At the DFT (PBEsol) level, the (10-11) surface of Ba2SeH2 (space group P-3m1) (17.3 Å film) shows an electron affinity of 0.81 eV. At the r²SCAN+D3(BJ)-ATM level, the (101) surface of Rb2VCl4Br2 (space group I4/mmm) (11.5 Å film) shows an electron affinity of 5.53 eV.